DFT results

r2SCAN with HSE06 band edges gives NiGa on GaAs (110) (remark: this method failed a lab check: a barrier's change between two contacts on one III–V crystal; this method failed a lab check: a barrier's change between two nitrides or other such compounds on Si or Ge) an electron barrier of 0.627 eV and a hole barrier of 0.598 eV.